Simulation summary

(100)-oriented Rh₅Ge₃ surface in No. 55, 8.1 Å thick film
functional: r²SCAN
nearest-neighbor distance averaged over all atoms: 2.450 Å
z_max − z_min of the slab's atomic positions: 6.904 Å
smallest interatomic separation: 2.414 Å

(112̄0)-oriented LuPtP surface in No. 187, 10.1 Å thick film
functional: r²SCAN
nearest-neighbor distance averaged over all atoms: 2.519 Å
z_max − z_min of the slab's atomic positions: 8.539 Å
smallest interatomic separation: 2.296 Å

TlSe-type TlInTe2 in I4/mcm, (101) surface, 5.4 Å film
functional: GGA-PBEsol
nearest-neighbor distance averaged over all atoms: 2.898 Å
z_max − z_min of the slab's atomic positions: 3.409 Å
smallest interatomic separation: 2.788 Å

Cr4Al, (110) film, about 9 Å thick ({310} on the underlying cubic axes), with Mn for the outermost Cr
functional: GGA-PBEsol
remark: doubtful
nearest-neighbor distance averaged over all atoms: 2.417 Å
thickness between the outermost atoms: 8.341 Å
d_NN between a substituted site and the rest of the film: 2.359 Å

(001)-oriented CsInBr₃ surface in No. 2, 8.7 Å thick film
functional: r²SCAN
nearest-neighbor distance averaged over all atoms: 2.794 Å
z_max − z_min of the slab's atomic positions: 5.830 Å
smallest interatomic separation: 2.599 Å

Ca4Mg in I4/m, (110) surface, 6.8 Å film
functional: r²SCAN
nearest-neighbor distance averaged over all atoms: 3.419 Å
z_max − z_min of the slab's atomic positions: 4.838 Å
smallest interatomic separation: 3.386 Å

(110)-oriented ordered Mg₀.₂Zn₀.₈Zr surface in No. 123, 9.4 Å thick film
functional: r²SCAN
nearest-neighbor distance averaged over all atoms: 2.826 Å
z_max − z_min of the slab's atomic positions: 7.596 Å
smallest interatomic separation: 2.734 Å

Tl₄ZrSe₄ in No. 12, nanosheet, 2-layer-thick film
functional: r²SCAN+rVV10
nearest-neighbor distance averaged over all atoms: 2.824 Å
thickness between the outermost atoms: 12.21 Å
average interlayer spacing: 7.031 Å